Simulation summary

formula & system & theory & remark & gas-phase ΔEel part of the activation Gibbs energy at 25 °C [kJ mol⁻¹] & contribution of implicit solvation to the free energy of activation at 25 °C [kJ mol⁻¹] & vibrational zero-point term in the activation Gibbs energy at T = 25 °C [kJ mol⁻¹] & ΔH‡_thermal (25 °C, excl. ZPE) [kJ mol⁻¹] & −TΔS‡ at 25 °C [kJ mol⁻¹] \\
\hline
rupture of the Si–N linkage of Si(NH2)2F–NHSiH3 (a molecular model of silicon nitride) on reaction with the F⁻ ion in water & no further explicit waters, etchant at 1 mol/L, associative path & ωB97M-V/SMD//B3LYP-D4 & this method missed its lab check; with so few waters the separated reactants lie too high, so the etchant seems too reactive; ωB97M-V's Si-N barriers are far below those from measured etch rates & 128.3 & 15.0 & -11.3 & 1.9 & -6.9 \\